Calculated properties

ZrTa<sub>2</sub>Nb<sub>2</sub> [No. 12] was studied in hybrid DFT (HSE06), where its E<sub>form</sub> equals 0.08 eV per atom.
Within DFT (PBEsol), HfInS [P4/nmm] is found to have an E<sub>form</sub> of -0.77 eV per atom.
ZrNiZnAl [No. 164] was studied in DFT (r2SCAN), where its E<sub>form</sub> equals -0.48 eV per atom.
Within r2SCAN+rVV10, La<sub>6</sub>Te<sub>4</sub>SO [No. 12] is found to have an E<sub>form</sub> of -2.07 eV per atom.
Within DFT (LDA), Sc<sub>2</sub>CS [No. 160] (remark: doubtful: it includes the strain energy of another functional's geometry) is found to have an E<sub>form</sub> of -1.38 eV per atom.
Within vdW-DF-cx, TlCdFBr<sub>2</sub> [No. 11] is found to have an E<sub>form</sub> of -1.48 eV per atom.
Within PET-MAD-S 1.6 (machine-learned potential), Rb<sub>2</sub>LiLuF<sub>6</sub> [No. 225] is found to have an E<sub>form</sub> of -3.63 eV per atom.
Mn2InAl [P4/mmm] was studied in DFT (PBEsol), where its E<sub>form</sub> equals 0.02 eV per atom.
As2OSeS [P1] was studied in r2SCAN+D4 (remark: doubtful: it includes the strain energy of another functional's geometry), where its E<sub>form</sub> equals -0.51 eV per atom.
AgLaRu2Ge2 [P4mm] was studied in PET-OMat-S (machine-learned potential), where its E<sub>form</sub> equals -0.42 eV per atom.
Within rev-vdW-DF2, HgTlAlSeTe<sub>3</sub> [No. 1] is found to have an E<sub>form</sub> of -0.36 eV per atom.
GeHfO<sub>3</sub> [No. 160] was studied in DFT (LDA) (remark: doubtful: it includes the strain energy of another functional's geometry), where its E<sub>form</sub> equals -2.84 eV per atom.
In<sub>2</sub>Au<sub>3</sub>Sb<sub>5</sub> [No. 160] was studied in AM05 (remark: doubtful: it includes the strain energy of another functional's geometry), where its E<sub>form</sub> equals 0.11 eV per atom.
CaZnPtGe2 [I-4m2] was studied in BLYP, where its E<sub>form</sub> equals -0.57 eV per atom.
Within MACE-MPA-0 (machine-learned potential), Ta<sub>3</sub>CuZn<sub>2</sub> [No. 123] is found to have an E<sub>form</sub> of 0.05 eV per atom.
In<sub>4</sub>GaAsP<sub>4</sub> [No. 160] was studied in BEEF-vdW (remark: doubtful: it includes the strain energy of another functional's geometry), where its E<sub>form</sub> equals -0.22 eV per atom.